DFT results

Within r2SCAN, the tetragonal Pt₂Si(101) surface is found to have a surface formation energy of 1.41 J/m^2.
Within r²SCAN+rVV10, the (201) surface of BaMnTe2 [Pnma] (remark: perhaps lowered by a distortion) is found to have a surface formation energy of 0.48 J/m^2.
the Ni₄Ge₃Si(016) surface [No. 11] (without spin polarization) was studied in r2SCAN, where its surface formation energy equals 1.54 J/m^2.
Within r2SCAN, the In₂ZnSeS₃(100) surface [No. 1] (remark: may be polar) is found to have a surface formation energy of 0.52 J/m^2.
the AlAg₂BS₄(110) surface [No. 82] was studied in r²SCAN+rVV10, where its surface formation energy equals 0.86 J/m^2.
the In₂Cd₃S₆(111̄) surface [No. 8] was studied in r²SCAN+rVV10, where its surface formation energy equals 0.68 J/m^2.
Within r2SCAN, the GaCu₂Sc₃(123̄4) surface [No. 164] is found to have a surface formation energy of 1.52 J/m^2.
Within r2SCAN, the Ga₅Zr₄(110) surface [No. 139] is found to have a surface formation energy of 1.66 J/m^2.
Within PBEsol, the Zn₂BaO₃(310) surface [No. 36] is found to have a surface formation energy of 0.82 J/m^2.
Within r²SCAN+rVV10, the (310) surface of Ti3Zn2O [P4132] is found to have a surface formation energy of 2.20 J/m^2.
Within r2SCAN, the ZrCuSiAs-type ZnLaAsO(103) surface (remark: may be polar) is found to have a surface formation energy of 0.88 J/m^2.
the CdAg₂GeTe₃S(221) surface [No. 8] was studied in r²SCAN+rVV10, where its surface formation energy equals 0.40 J/m^2.
The (11-20) surface of LuBi3O6 [R-3] was studied in r2SCAN, where its surface formation energy equals 0.25 J/m^2.
Within r2SCAN, the Sn₃Ca₉O₂(112̄0) surface [No. 164] is found to have a surface formation energy of 0.81 J/m^2.
the GdLa₂O₃(0001) surface [No. 164] was studied in r2SCAN, where its surface formation energy equals 0.98 J/m^2.
Within r²SCAN+rVV10, the Zn₂CdMgS₄(103) surface [No. 121] is found to have a surface formation energy of 0.83 J/m^2.
The (001) surface of SrLaGaO4 [Cmcm] was studied in r2SCAN, where its surface formation energy equals 1.14 J/m^2.
Within r2SCAN, the ScCa₂SbO₆(111) surface [No. 14] is found to have a surface formation energy of 1.48 J/m^2.
Within r2SCAN, the ZnZr₂(105) surface [No. 139] is found to have a surface formation energy of 1.76 J/m^2.
Within r²SCAN+rVV10, the Hg₂CuBSe₄(101) surface [No. 121] is found to have a surface formation energy of 0.40 J/m^2.
The (2-1-12) surface of SrMnTeO6 [P312] was studied in r2SCAN, where its surface formation energy equals 1.07 J/m^2.
Within r2SCAN, the Ti₃ZrN₄(011̄8) surface [No. 166] is found to have a surface formation energy of 1.44 J/m^2.
the filled beta-Mn-type Re₂Mo₃C(210) surface was studied in r2SCAN, where its surface formation energy equals 2.92 J/m^2.
the TiZr₃Sr₄O₁₂(201) surface [No. 123] was studied in r2SCAN (remark: perhaps lowered by a distortion), where its surface formation energy equals 1.21 J/m^2.